I2 Pb2 Te1 in R-3m, carriers: electrons by full matrix elements in PBEsol, on HSE06's bands → electron mobility calculated with full electron–phonon matrix elements 210 cm2/V·s
chalcopyrite copper aluminum disulfide, carriers: electrons by full matrix elements in PBEsol, on HSE06's bands → electron mobility calculated with full electron–phonon matrix elements 350 cm2/V·s
K3Cu3P2 in R-3m, carriers: electrons by full matrix elements in PBEsol, on HSE06's bands → electron mobility calculated with full electron–phonon matrix elements 83 cm2/V·s
antimony selenoiodide (SbSeI) in P3m1, carriers: electrons by full matrix elements in PBEsol, on HSE06's bands → electron mobility calculated with full electron–phonon matrix elements 69 cm2/V·s